DFT results

formula, space group, case, theory, remark, highest Γ-point phonon frequency [1/cm]
ScS, P63/mmc, -, GGA-PBEsol, without LO-TO splitting, 314
monoclinic Mg2Si2P3Bi, "C2, monoclinic", -, r²SCAN, without LO-TO splitting, 464
monoclinic magnesium tin oxide MgSnO3, "P2_1/m, monoclinic", +1.5% (001) biaxial strain, MACE-MPA-0+D3(BJ) (machine-learned potential), without LO-TO splitting, 696
tetragonal ordered Sn0.5Si0.5As, "I-42d, tetragonal", -, r²SCAN, without LO-TO splitting, 389